{"compound": "ordered Mg0.5Zn0.5O", "space_group": "P3m1", "method": "PBE", "ΔE relative to Pmmn [meV per atom]": -39.38}
{"compound": "copper(II) telluride (CuTe)", "space_group": "P63/mmc", "method": "r2SCAN+D3(BJ)", "remark": "doubtful", "ΔE relative to Pmmn [meV per atom]": 67.51}
{"compound": "ordered Hf0.5Zr0.5O2", "space_group": "P21/c", "method": "PBEsol", "ΔE relative to Pmmn [meV per atom]": 34.25}
{"compound": "tantalum(V) oxide (Ta2O5)", "space_group": "Pbam", "method": "revPBE", "remark": "doubtful: it includes the strain energy of another functional's geometry", "ΔE relative to Pmmn [meV per atom]": 45.46}
{"compound": "nickel monosilicide (NiSi)", "space_group": "Fm-3m", "method": "r2SCAN", "remark": "doubtful: it includes the strain energy of another functional's geometry", "ΔE relative to Pmmn [meV per atom]": 508.1}
{"compound": "Ni3Sb", "space_group": "P63/mmc", "method": "MACE-MPA-0 (machine-learned potential)", "ΔE relative to Pmmn [meV per atom]": 15.91}
{"compound": "V2O5", "space_group": "P-1", "method": "LDA+U", "remark": "doubtful: it includes the strain energy of another functional's geometry", "ΔE relative to Pmmn [meV per atom]": 41.96}
{"compound": "cobalt monosilicide (CoSi)", "space_group": "Pnma", "method": "MACE-MPA-0 (machine-learned potential)", "ΔE relative to Pmmn [meV per atom]": -100.7}